Computed values

According to r2SCAN meta-GGA, InTaO$_{4}$ (Cmmm) (+1.5% [010]/[100] shear strain) has a mean distance to the nearest neighbour of 2.004 Å, a shortest distance from In to its first shell of neighbours of 2.119 Å and a longest distance from In to its first shell of neighbours of 2.224 Å.
According to r2SCAN meta-GGA, BaLa$_{2}$Se$_{3}$ (P$\bar{3}$m1) (+1.2% [11$\bar{2}$0]/[0001] shear strain) has a mean distance to the nearest neighbour of 3.087 Å, a shortest distance from La to its first shell of neighbours of 3.037 Å and a longest distance from La to its first shell of neighbours of 3.113 Å.
At the DFT (PBEsol) level, ScLi$_{2}$Sb (P4/mmm) (using the ScAg$_{2}$Sb cell parameters) shows a mean distance to the nearest neighbour of 2.887 Å and a mean distance from the Li site to its 12 nearest neighbours of 3.027 Å.
At the r2SCAN meta-GGA level, SrMgRh2Ge2 (P-3m1) (on the lattice of CaMgRh2Ge2) shows a mean distance to the nearest neighbour of 2.603 Å and a mean distance from the Sr site to its 14 nearest neighbours of 3.356 Å.
At the r2SCAN meta-GGA level, Ti$_{4}$Zn (I4/mmm) (under biaxial strain of +2.4% in the (100) plane, other dimensions fixed) shows a mean distance to the nearest neighbour of 2.856 Å, a shortest distance from Zn to its first shell of neighbours of 2.838 Å and a longest distance from Zn to its first shell of neighbours of 2.953 Å.
At the HSE06 hybrid DFT level, CsKLi$_{4}$AsP (Pmm2) (using the CsRbLi$_{4}$AsP cell parameters) shows a mean distance to the nearest neighbour of 2.769 Å and a mean distance from the K site to its 20 nearest neighbours of 3.935 Å.
According to r2SCAN meta-GGA, Ga$_{2}$PSb (R3m) (using the In$_{2}$PSb cell parameters) has a mean distance to the nearest neighbour of 2.611 Å and a mean distance from the Ga site to its 4 nearest neighbours of 2.702 Å.
According to HSE06 hybrid DFT, gamma-Mg$_{2}$GeO$_{4}$ (under uniaxial strain of +3% in the [001] direction, other dimensions fixed) has a mean distance to the nearest neighbour of 1.871 Å, a shortest distance from Ge to its first shell of neighbours of 1.790 Å and a longest distance from Ge to its first shell of neighbours of 1.790 Å.
At the DFT (PBEsol) level, InGaS$_{2}$ (I4/mcm) (using the InAlS$_{2}$ cell parameters) shows a mean distance to the nearest neighbour of 2.440 Å and a mean distance from the Ga site to its 4 nearest neighbours of 2.283 Å.
At the HSE06 hybrid DFT level, ZnWO4 (P2/c) (+2% uniaxial strain along [010], other dimensions held) shows a mean distance to the nearest neighbour of 1.863 Å, a shortest distance from O to its first shell of neighbours of 1.780 Å and a longest distance from O to its first shell of neighbours of 2.154 Å.
At the r2SCAN meta-GGA level, Pb$_{2}$Zn$_{2}$SSe$_{3}$ (R3m) (using the Hg$_{2}$Zn$_{2}$SSe$_{3}$ cell parameters) shows a mean distance to the nearest neighbour of 2.524 Å and a mean distance from the Pb site to its 4 nearest neighbours of 2.770 Å.
At the r2SCAN meta-GGA level, InVO$_{4}$ (P2/c) (using the InTaO$_{4}$ cell parameters) shows a mean distance to the nearest neighbour of 1.856 Å and a mean distance from the V site to its 6 nearest neighbours of 1.946 Å.
According to r2SCAN meta-GGA, MoGeSi (Imm2) (using the TiGeSi cell parameters) has a mean distance to the nearest neighbour of 2.658 Å and a mean distance from the Mo site to its 12 nearest neighbours of 2.774 Å.
According to r2SCAN meta-GGA, Ca$_{2}$LaAlN (P4/mmm) (using the Ca$_{2}$LaInN cell parameters) has a mean distance to the nearest neighbour of 2.706 Å and a mean distance from the Al site to its 12 nearest neighbours of 3.540 Å.
According to r2SCAN meta-GGA, TiRuTe (F-43m) (on the lattice of ZrRuTe) has a mean distance to the nearest neighbour of 2.725 Å and a mean distance from the Ti site to its 4 nearest neighbours of 2.725 Å.
At the r2SCAN meta-GGA level, GaAl$_{5}$As$_{6}$ (P$\bar{4}$m2) (using the GaAl$_{5}$P$_{6}$ cell parameters) shows a mean distance to the nearest neighbour of 2.368 Å and a mean distance from the As site to its 4 nearest neighbours of 2.368 Å.
At the r2SCAN meta-GGA level, RbRhSe$_{2}$ (R$\bar{3}$m) (using the CsRhSe$_{2}$ cell parameters) shows a mean distance to the nearest neighbour of 2.793 Å and a mean distance from the Rb site to its 6 nearest neighbours of 3.479 Å.
At the r2SCAN meta-GGA level, Pt5Cd (C2/m) (on the lattice of Pt5Zn) shows a mean distance to the nearest neighbour of 2.727 Å and a mean distance from the Cd site to its 12 nearest neighbours of 2.775 Å.
At the HSE06 hybrid DFT level, CsRb$_{3}$Se$_{2}$ (P$\bar{4}$m2) (using the CsRb$_{3}$S$_{2}$ cell parameters) shows a mean distance to the nearest neighbour of 3.405 Å and a mean distance from the Se site to its 8 nearest neighbours of 3.416 Å.
According to r2SCAN meta-GGA, YCu$_{2}$Al$_{3}$ (P6/mmm) (+3% [0001]/[11$\bar{2}$0] shear strain) has a mean distance to the nearest neighbour of 2.601 Å, a shortest distance from Cu to its first shell of neighbours of 2.502 Å and a longest distance from Cu to its first shell of neighbours of 2.566 Å.
According to HSE06 hybrid DFT, Li$_{5}$NBr$_{2}$ (Immm) (+2.25% [010]/[100] shear strain) has a mean distance to the nearest neighbour of 2.090 Å, a shortest distance from Br to its first shell of neighbours of 2.633 Å and a longest distance from Br to its first shell of neighbours of 2.754 Å.
At the DFT (PBEsol) level, LuNiF$_{6}$ (R$\bar{3}$) (using the LuRhF$_{6}$ cell parameters) shows a mean distance to the nearest neighbour of 1.901 Å and a mean distance from the Ni site to its 6 nearest neighbours of 1.870 Å.
At the r2SCAN meta-GGA level, 3C-SiC (F$\bar{4}$3m) (+2.25% [110]/[001] shear strain) shows a mean distance to the nearest neighbour of 1.874 Å, a shortest distance from C to its first shell of neighbours of 1.874 Å and a longest distance from C to its first shell of neighbours of 1.900 Å.
At the HSE06 hybrid DFT level, SnPbZn$_{2}$SeTe$_{3}$ (Pm) (using the SnPbCd$_{2}$SeTe$_{3}$ cell parameters) shows a mean distance to the nearest neighbour of 2.757 Å and a mean distance from the Zn site to its 4 nearest neighbours of 2.703 Å.